Computed values

Crystal, Case, Theory, Remark, Result
reaction Ni(tmeda)Cl2* → Ni(tmeda)Cl* + Cl* on Ni/Si-terminated NiSi(111) precovered with 5.2 Cl per nm², "1.54 nm² cell, tmeda: tetramethylethylenediamine", harmonic transition-state theory on r²SCAN+rVV10//rev-vdW-DF2, "the same calculation in rev-vdW-DF2 missed its lab check on clean surfaces' barriers; the layer rearranges into a higher form than its reference, and a lower one may exist; the search may have missed a lower arrangement of the layer; may be too fast, as any rise to the separated fragments isn't counted; may be bound too weakly, as this method favours another spin", log10(k_f/s⁻¹) at 200 °C 13.0; log10(k_f/s⁻¹) at 300 °C 13.1; log10(k_f/s⁻¹) at 400 °C 13.1
rhombohedral perovskite AlLaO3, As in an interstitial position, r²SCAN with HSE06 band edges, a lower state may be missing, zero-phonon line (ZPL) for electron capture at q = +3 2.77 eV; lattice relaxation energy for electron capture by the +3 charge state 1.62 eV; average phonon energy for electron capture in charge state +3 56 meV; lower-bound Huang-Rhys factor for capture of an electron by the defect with charge +3 29.0; classical barrier for electron capture by multiphonon emission at a center of charge +3 0.20 eV; PL band width W(300 K) for electron capture by the +3 state 0.80 eV
"F adsorbed on clean Rh(100), coverage 3.5 nm⁻²", "removal of one surface atom as Rh(g), 1.15 nm² surface cell", r²SCAN+rVV10, not checked against measurements; an upper bound; its electronic state is in doubt, "removal energy of the most easily removed site found, with surface species providing any ligands 6.62 eV"
amorphous oxide of In and Zn in the atomic ratio 1:3, "H atom (neighbours Zn at 1.59 Å (which has 3 O), Zn at 1.88 Å (4 O); nearest O at 2.40 and 2.59 Å) at an O vacancy with one H 3.9 Å away (charge -1; as H on metal; the missing O was bonded to 1 In and 3 Zn; the metals nearest to the vacant site are Zn at 1.5 Å, Zn at 1.7 Å, Zn at 1.8 Å, Zn at 2.6 Å and Zn at 2.9 Å)", HSE06 on r²SCAN geometries, "such values missed their lab check, which had only other elements; a learned potential made the glass; metals trap two of the electrons, and in HSE06 such forms are almost never as stable as charge +1", C_Q (e²qQ/h) of ²H 0.082 MHz; electric field gradient asymmetry parameter 0.07
the Σ5 (310)[001] symmetric tilt grain boundary in fcc Ir, "pulled along its normal at 0 K with the lateral lattice held, 44-site bicrystal 3.9 Å across at its narrowest with boundaries 14 Å apart, 450 eV cutoff, strain counted from the clean bicrystal's length, tension positive", PBEsol, not fully relaxed, normal stress under 10.5% tensile strain 24.4 GPa; normal stress under 12% tensile strain 24.7 GPa
rearranged form of amorphous Si3N4 with NH2 and NH, "one impact of a neutral 25 eV H atom, incident along the normal, aimed at a point 0.1 Å from the highest Si atom, on a line that passes 0.60 Å from H 0.7 Å above the top and 0.66 Å from N at the top, slab at 0 K", r²SCAN molecular dynamics, "not checked against measurements; one trajectory, not a mean; a learned potential made the glass", final translational energy E_f of scattered H 19.74 eV; retained energy fraction of reflected H 79.0 %; angle between the outgoing direction of the reflected H and the surface normal 41 °; scattering angle of reflected H relative to the incident direction 139 °
amorphous In-Ga-Zn oxide (In:Ga:Zn = 3:1:1), "Zn atom (with a share of the trapped electrons; neighbours O at 1.91, 1.97 and 2.05 Å; nearest metal In at 2.52 Å; 4.36 Å from the defect) at interstitial H (charge -1; as a hydroxyl; nearest metals In at 2.4 Å, In at 2.7 Å, In at 2.7 Å, In at 3.0 Å and Ga at 3.2 Å)", r²SCAN, "such values missed their lab check; a learned potential made the glass; the structure isn't a minimum in HSE06; it may ionize in a larger cell; metals trap two of the electrons, and in HSE06 such forms are almost never as stable as charge +1", ⁶⁷Zn NQCC (C_Q) -17.0 MHz; electric field gradient asymmetry parameter 0.47
elementary step Al(C2H5)2* + NiCl2* → Al(C2H5)2Cl* + NiCl* on Al-terminated Ni2Al3(10-11), -, harmonic transition-state theory on RPBE//rev-vdW-DF2, "the saddle is only one stage's, and another may be higher; DFT didn't follow the whole path", "log10 of the forward rate constant in s⁻¹ at 200 °C, per site at unit coverages 8.3; log10 of the forward rate constant in s⁻¹ at 300 °C, per site at unit coverages 9.1; log10 of the forward rate constant in s⁻¹ at 400 °C, per site at unit coverages 9.8; log10 of the backward rate constant in site⁻¹ s⁻¹ at 300 °C and unit coverages 7.7"
gaseous ScCl3(thf), name: trichloro(tetrahydrofuran)scandium, G0W0@ωB97X-D3(BJ)//ωB97X-D3(BJ), not checked against measurements, "binding energy of occupied level 19, counted from the highest, with levels of like energy grouped 25.3 eV; binding energy of occupied level 20, counted from the highest, with levels of like energy grouped 26.4 eV; binding energy of occupied level 21, counted from the highest, with levels of like energy grouped 33.6 eV; binding energy of occupied level 22, counted from the highest, with levels of like energy grouped 39.6 eV"
adsorbate-free Mo (110) facet, "surface Mo atom (bonded to 10 Mo, and to Br of the adsorbate; level with the adsorbate-free surface's top heavy atom; one of 3 alike) beside adsorbed atomic Br, adsorption density 0.89 nm⁻²", r²SCAN ΔSCF on r²SCAN+rVV10 geometries, -, Mo 3d5/2 core-level binding energy relative to E_F (calibrated against one experimental peak) 227.72 eV; Mo 3d5/2 BE shift from the substrate signal -0.18 eV; initial-state contribution to the Mo 3d5/2 core-level shift relative to the substrate peak -0.01 eV; final-state (screening) contribution to the Mo 3d5/2 binding energy shift from the substrate line -0.17 eV
adsorbed CH2C(CH2)NH on the Al/Cu-terminated (001) facet of the η2 phase of CuAl (lattice parameters a > c > b), -, rev-vdW-DF2, -, minimum bond length from adsorbed-species carbon to surface aluminum 2.07 Å; minimum bond length from adsorbed-species nitrogen to surface aluminum 1.96 Å; C–H bond distance in the adsorbate 1.10 Å; largest C-C bond length inside the adsorbate 1.45 Å; C–N bond distance in the adsorbate 1.36 Å; N–H bond distance in the adsorbate 1.03 Å
In-site-doped InSb (F-43m) with 4.5×10²⁰ Ca atoms per cm³ (3.12% of that sublattice), "periodically repeated neutral impurity, at the pure host's r2SCAN+rVV10 lattice constants, SOC not included", LAK on r²SCAN geometries, not checked against measurements, "VBM shift upon doping, with host-core alignment 0.021 eV; spectral weight retained by the valence band edge 97 %; proportion of the VBM wavefunction residing on Ca 1.4 %; CBM shift upon doping, with host-core alignment 0.091 eV; spectral weight P_Km(k) of the conduction band edge state 90 %; Ca-projected weight of the conduction-band edge 0.1 %"